First-principles data

An O atom (bonded to 2 Ga and 1 Zn; 3.08 Å from the defect) at an O vacancy holding one H (charge +1; as H on metal; the missing O was bonded to 2 Ga and 1 Zn; nearest metals Ga at 1.9 Å, Zn at 2.0 Å, Ga at 2.5 Å, Ga at 2.5 Å and Zn at 3.5 Å) in non-crystalline Ga-Zn oxide of metal composition Ga:Zn = 2:1 was studied in DFT (r2SCAN) (remark: not checked against measurements; a learned potential made the glass; includes a lasting rearrangement of the glass; without the cell's charged background, about 0.2 eV higher per unit of positive charge; with the core hole its sign may differ), where its O 1s binding energy shift in the initial-state approximation, relative to the O mean in the pristine film equals 0.44 eV and its initial-state O 1s core-level binding energy shift relative to the same atom in the defect-free structure equals 0.18 eV. An O atom (bonded to 3 In and 1 Zn; 3.10 Å from the defect) at an O vacancy holding one H (charge +1; as H on metal; the missing O was bonded to 3 In; nearest metals In at 2.1 Å, In at 2.2 Å, In at 2.5 Å, Zn at 3.1 Å and Zn at 3.1 Å) in non-crystalline In-Zn oxide of metal composition In:Zn = 2:1 was studied in DFT (r2SCAN) (remark: not checked against measurements; a learned potential made the glass; without the cell's charged background, about 0.2 eV higher per unit of positive charge; with the core hole its sign may differ), where its O 1s binding energy shift in the initial-state approximation, relative to the O mean in the pristine film equals 0.01 eV and its initial-state O 1s core-level binding energy shift relative to the same atom in the defect-free structure equals 0.30 eV.